First-principles data

KCuHfSe3 in P21/m by r2SCAN meta-GGA -> density 5.75 g/cm^3, atomization energy per atom 4.42 eV atom⁻¹
K2NaAlH6 in Fm-3m by r2SCAN meta-GGA -> ΔE for H2 release 1.11 eV per molecule, weight fraction released as H2 in the first step 2.75 %